First-principles data

1. amorphous phase of ZrSiO4, one Ne atom, at one cell's bottleneck, in a ring of 2 Zr, 4 Si and 6 O atoms, centred 1.61 Å from the nearest atom of the undisturbed glass, closest contact Ne to O 2.32 Å: r2SCAN+rVV10 (remark: a learned potential made the glass) length of the diffusive jump over the energy barrier 6.0 Å, net displacement of the most displaced host atom in the barrier-crossing event 0.2 Å, single-jump Ea from the less stable side (coarser settings) 0.74 eV, single-jump Ea from the more stable side (coarser settings) 1.20 eV
2. borosilicate glass with four B to 15 Si (modelled as Si30B8O72), one HF molecule, at one cell's bottleneck, in a ring of 8 Si, 2 B and 10 O atoms, centred 2.1 Å from the nearest atom of the undisturbed glass, closest contact H to O 1.46 Å: r2SCAN+rVV10 (remark: the glass is a bond-switching model) length of the diffusive jump over the energy barrier 4.3 Å, net displacement of the most displaced host atom in the barrier-crossing event 0.3 Å, single-jump Ea from the less stable side (coarser settings) 0.27 eV, single-jump Ea from the more stable side (coarser settings) 0.31 eV